First-principles data

ωB97X-D3(BJ) predicts that gaseous TiHCl⁺ (doublet, cation of: chlorohydridotitanium) has a distance between Ti and H of 1.654 Å, a distance between Ti and Cl of 2.110 Å and a Cl–Ti–H angle of 110 deg.

ωB97X-D3(BJ) predicts that gaseous TiHCl (name: chlorohydridotitanium) has a distance between Ti and H of 1.768 Å, a distance between Ti and Cl of 2.249 Å and a Cl–Ti–H angle of 135 deg.